Calculated properties

## rhombohedral Pb5SSe2Te2 (R3m, no. 160), -1.2% isotropic strain within the (0001) plane
optB88-vdW results
volume: 31.3 Å³/atom